{"compound": "bilayer of BiTeI (Te-Bi-I from the bottom) on BiTeI (I-Bi-Te from the bottom) sliding from AcB CaB to AcB AbC stacking", "system": "bottom-up stacking notation, uppercase anions", "method": "DFT-LDA", "remark": "not checked against measurements; the LDA lacks long-range dispersion", "interlayer E_bind [meV/Å²]": 14.22}
{"compound": "AbbA BccB-to-AbbA CaaC sliding path of the Se-Ga-Ga-Te-Te-Ga-Ga-Se (bottom to top) Ga2SeTe bilayer of GaSe-type layers", "system": "bottom-up stacking notation, uppercase anions", "method": "rev-vdW-DF2", "remark": "not checked against measurements; sensitive to the choice of valence shells", "interlayer E_bind [meV/Å²]": 16.34, "sliding energy barrier [meV per unit cell]": 17.57, "E_barrier/A for interlayer sliding [meV/Å²]": 1.304, "interlayer shear strength [MPa]": 289}
{"compound": "3-layer stack of H-MoTe2 in AbA BcB AbA stacking", "system": "bottom-up stacking notation, uppercase anions", "method": "rev-vdW-DF2", "remark": "not checked against measurements; sensitive to the choice of valence shells", "areal binding energy per interlayer interface [meV/Å²]": 22.73}
{"compound": "a 5-layer stack of MoS2 in AbA CaC AbA BaB AbA stacking", "system": "sites lettered from the bottom, anions in capitals", "method": "optB86b-vdW", "remark": "not checked against measurements; this method probably binds layers somewhat too strongly", "areal binding energy per interlayer interface [meV/Å²]": 25.28}
{"compound": "6-layer stack of BN in Ab Bc Ca Ab Ca Ab stacking", "system": "bottom-up stacking notation, uppercase anions", "method": "rev-vdW-DF2", "remark": "not checked against measurements; this method probably binds layers somewhat too strongly", "areal binding energy per interlayer interface [meV/Å²]": 21.42}
{"compound": "a parallel bilayer of HfS2 on GaS sliding from AbbA BcA to AbbA CaB stacking", "system": "sites lettered from the bottom, anions in capitals, strained to a common lattice", "method": "rev-vdW-DF2", "remark": "not checked against measurements; this method probably binds layers somewhat too strongly", "interlayer binding energy (in AbbA BcA stacking) [meV/Å²]": 17.38, "sliding barrier out of AbbA BcA stacking [meV per unit cell]": 18.83, "sliding barrier per area (out of AbbA BcA stacking) [meV/Å²]": 1.669, "interlayer slip barrier from AbbA CaB stacking [meV per unit cell]": 7.20}
{"compound": "a stack of α-In2Se3 (fourfold side down), α-In2Se3 (fourfold side up) and α-In2Se3 (fourfold side down) (bottom to top) in AbBcA BaCcB CaAbC stacking", "system": "sites lettered from the bottom, anions in capitals", "method": "optB86b-vdW", "remark": "not checked against measurements; sensitive to the choice of valence shells", "areal binding energy per interlayer interface [meV/Å²]": 19.45}
{"compound": "3-layer stack of MoSi2N4 in AbBcBbA CaAbAaC AbBcBbA stacking", "system": "bottom-up stacking notation, uppercase anions", "method": "rev-vdW-DF2", "remark": "not checked against measurements; this method probably binds layers somewhat too strongly", "areal binding energy per interlayer interface [meV/Å²]": 22.91}
{"compound": "antiparallel SnS2/HfS2 heterobilayer (SnS2 on top) sliding from AbC AcB to AbC BaC stacking", "system": "anion positions in capital letters, lowest plane first, strained to remove the lattice mismatch", "method": "rev-vdW-DF2", "remark": "not checked against measurements; this method probably binds layers somewhat too strongly", "binding energy between the layers in the AbC AcB stacking [meV/Å²]": 17.74, "E_b for sliding out of AbC AcB stacking [meV per unit cell]": 19.87, "area-normalised sliding barrier from the AbC AcB stacking [meV/Å²]": 1.727, "E_b for sliding out of AbC BaC stacking [meV per unit cell]": 8.44}
{"compound": "bilayer of GaSe-type Ga2SeTe (Te-Ga-Ga-Se from the bottom) on ZrSe2 sliding from AbC AbbA to AbC BccB stacking", "system": "anion positions in capital letters, lowest plane first, strained to remove the lattice mismatch", "method": "DFT-LDA", "remark": "not checked against measurements; rough, as the gap is nearly or fully closed; the LDA lacks long-range dispersion", "interlayer binding energy (in AbC AbbA stacking) [meV/Å²]": 13.59}
{"compound": "bilayer of GaSe-type GaInSe2 (Se-Ga-In-Se from the bottom) sliding from AbbA BccB to AbbA CaaC stacking", "system": "bottom-up stacking notation, uppercase anions", "method": "optB86b-vdW", "remark": "not checked against measurements; sensitive to the choice of valence shells", "interlayer binding energy (in AbbA BccB stacking) [meV/Å²]": 18.94, "sliding barrier (out of AbbA BccB stacking) [meV per unit cell]": 19.15, "sliding barrier per area (out of AbbA BccB stacking) [meV/Å²]": 1.459, "sliding barrier (out of AbbA CaaC stacking) [meV per unit cell]": 14.82, "peak interlayer shear stress (out of AbbA BccB stacking) [MPa]": 319}
{"compound": "ZrSSe(Se-Zr-S)/HfSe2 on sliding AbC AcB → AbC BaC, ZrSSe on top and its atoms listed from the bottom", "system": "anion positions in capital letters, lowest plane first, strained to remove the lattice mismatch", "method": "rev-vdW-DF2", "remark": "not checked against measurements; sensitive to the choice of valence shells", "binding energy between the layers in the AbC BaC stacking [meV/Å²]": 18.76, "E_b for sliding out of AbC BaC stacking [meV per unit cell]": 13.51, "area-normalised sliding barrier from the AbC BaC stacking [meV/Å²]": 1.125, "E_b for sliding out of AbC AcB stacking [meV per unit cell]": 13.37, "interlayer shear strength τ_s out of AbC BaC stacking [MPa]": 264}